crystal, symmetry, system, measured, theory, result
Cu4Pd5Sm, "Cmmm, No. 65", -, -, r2SCAN, crystallographic density Dx 10.59 g/cc; E_compound − E_competing phases 31 meV atom⁻¹; N(EF) 0.31 per eV per atom
BO3W, "R-3c, No. 167", -, -, r²SCAN+U, crystallographic density Dx 7.89 g/cc; E_compound − E_competing phases 32 meV atom⁻¹
N7Ti8, "P-3m1, No. 164", -, -, r2SCAN, crystallographic density Dx 5.31 g/cc; E_compound − E_competing phases 27 meV atom⁻¹; cohesive energy 6.58 eV atom⁻¹; N(EF) 0.41 per eV per atom
S2SbTl, "P-1, No. 2", -, "S2SbTl (weissbergite, P-1): density 5.79 g/cm³", r2SCAN, crystallographic density Dx 5.64 g/cc; E_compound − E_competing phases 14 meV atom⁻¹; cohesive energy 3.04 eV atom⁻¹
CuF6V, "P-1, No. 2", -, -, r2SCAN, crystallographic density Dx 3.91 g/cc; E_compound − E_competing phases -28 meV atom⁻¹; cohesive energy 4.39 eV atom⁻¹
Hf3O16V4, "P-1, No. 2", -, -, r²SCAN+U, crystallographic density Dx 4.98 g/cc; E_compound − E_competing phases 65 meV atom⁻¹
AlInP2, "I-42d, No. 122", -, -, r²SCAN+rVV10, crystallographic density Dx 3.72 g/cc; E_compound − E_competing phases -2 meV atom⁻¹; cohesive energy 3.91 eV atom⁻¹
HgMg2, "R-3m, No. 166", -, -, r2SCAN, crystallographic density Dx 6.22 g/cc; E_compound − E_competing phases 123 meV atom⁻¹; cohesive energy 1.40 eV atom⁻¹; N(EF) 0.33 per eV per atom
Bi2O6Zn, "P4_2/mnm, No. 136", -, -, r2SCAN, crystallographic density Dx 8.35 g/cc; E_compound − E_competing phases 48 meV atom⁻¹; cohesive energy 3.62 eV atom⁻¹
Lu4Ru3Sc, "P4/mmm, No. 123", -, -, r2SCAN, crystallographic density Dx 10.56 g/cc; E_compound − E_competing phases 103 meV atom⁻¹; cohesive energy 5.41 eV atom⁻¹; N(EF) 0.64 per eV per atom
As3B3SeZn, "R3m, No. 160", -, -, r2SCAN, crystallographic density Dx 5.25 g/cc; E_compound − E_competing phases 365 meV atom⁻¹; cohesive energy 3.84 eV atom⁻¹
BiTi, "P4/nmm, No. 129", -, -, r²SCAN+D4, crystallographic density Dx 8.68 g/cc; E_compound − E_competing phases 33 meV atom⁻¹; N(EF) 0.67 per eV per atom
CNSc3, "P3m1, No. 156", -, -, r2SCAN, crystallographic density Dx 3.54 g/cc; E_compound − E_competing phases 34 meV atom⁻¹; cohesive energy 6.08 eV atom⁻¹; N(EF) 0.39 per eV per atom
ZnAlAsSe, R3m, -, -, r²SCAN+rVV10, crystallographic density Dx 4.52 g/cc; cohesive energy 3.51 eV atom⁻¹
half-Heusler AgAsMg, -, -, -, PBEsol, crystallographic density Dx 5.66 g/cc; E_compound − E_competing phases 28 meV atom⁻¹; N(EF) 0.01 per eV per atom
AuPt2Sr2, "Cmce, No. 64", -, -, r2SCAN, crystallographic density Dx 10.57 g/cc; cohesive energy 4.54 eV atom⁻¹; N(EF) 0.432 per eV per atom
Al4InP5, "I-4, No. 82", -, -, r²SCAN+rVV10, crystallographic density Dx 2.94 g/cc; E_compound − E_competing phases 1 meV atom⁻¹; cohesive energy 4.19 eV atom⁻¹
O4TaTi, "I4_1md, No. 109", -, -, r²SCAN+U, crystallographic density Dx 7.09 g/cc; E_compound − E_competing phases -46 meV atom⁻¹
Al2Ca3GaGe3KO14, "Cm, No. 8", -, -, r²SCAN+rVV10, crystallographic density Dx 3.74 g/cc; cohesive energy 5.57 eV atom⁻¹
GeH3K2, "P3m1, No. 156", -, -, r2SCAN, crystallographic density Dx 1.44 g/cc; E_compound − E_competing phases 133 meV atom⁻¹; cohesive energy 2.20 eV atom⁻¹; N(EF) 0.21 per eV per atom
InS3Sb, "P2_1/m, No. 11", -, -, r²SCAN+rVV10, crystallographic density Dx 4.15 g/cc; E_compound − E_competing phases 35 meV atom⁻¹; cohesive energy 3.46 eV atom⁻¹
O11V2W2, "P-1, No. 2", -, -, r²SCAN+U, crystallographic density Dx 5.50 g/cc; E_compound − E_competing phases 20 meV atom⁻¹
Hf7TiO16, P-42m, -, -, r2SCAN, crystallographic density Dx 9.82 g/cc; cohesive energy 7.64 eV atom⁻¹
SnSb4As3, Pm, -, -, r2SCAN, crystallographic density Dx 6.16 g/cc; E_compound − E_competing phases 18 meV atom⁻¹; cohesive energy 2.76 eV atom⁻¹; N(EF) 0.21 per eV per atom
BC2ClF12O2, "P1, No. 1", -, -, r²SCAN+rVV10, crystallographic density Dx 2.29 g/cc; E_compound − E_competing phases 35 meV atom⁻¹; cohesive energy 4.05 eV atom⁻¹
NiAs-type IrSn, P63/mmc, -, -, r²SCAN+rVV10, crystallographic density Dx 13.40 g/cc; E_compound − E_competing phases -9 meV atom⁻¹; cohesive energy 5.73 eV atom⁻¹; N(EF) 0.37 per eV per atom
Ba3Cu2O5, "Immm, No. 71", -, -, r²SCAN+U, crystallographic density Dx 6.31 g/cc; E_compound − E_competing phases 25 meV atom⁻¹
LiTaO3, C2/m, -, "LiTaO3 (3m, R3c): density 7.45 g/cm³ (single crystal)", r2SCAN, crystallographic density Dx 6.70 g/cc; cohesive energy 6.50 eV atom⁻¹
Cu3Ge2P6Si3, "I-43m, No. 217", -, -, r2SCAN, crystallographic density Dx 4.22 g/cc; E_compound − E_competing phases 74 meV atom⁻¹; cohesive energy 3.98 eV atom⁻¹
Tl2CuAsO4, P21/c, -, -, r²SCAN+U, crystallographic density Dx 7.33 g/cc; E_compound − E_competing phases 9 meV atom⁻¹
Pd4Au6Po4Te7, C2/m, no spin, -, r²SCAN+rVV10, crystallographic density Dx 10.95 g/cc; cohesive energy 3.33 eV atom⁻¹; N(EF) 0.497 per eV per atom
In3Sr8, "P-1, No. 2", -, -, r2SCAN, crystallographic density Dx 3.86 g/cc; cohesive energy 2.33 eV atom⁻¹